Computed values

[SevenNet-l3i5 (machine-learned potential)] AlO6Pb2Ta [P4/mmm]: bulk modulus = 171 GPa
[PET-OMat-S (machine-learned potential)] AlInO8Rh2 [P-1]: bulk modulus = 187 GPa
[PBEsol] KPtH3 [P63/mmc]: bulk modulus = 32 GPa
[r2SCAN+D3(BJ)] Cl2K [C2/m]: bulk modulus = 15 GPa